First-principles data

formula; space group; system; theory; change in the cell's net magnetic moment due to a single helium interstitial [Bohr magnetons]
Nb4Rh; R-3m; interstitial He; r²SCAN; 0.00
NiMgSi2O6; C2/c, No. 15; interstitial helium (He_i); r²SCAN; 0.00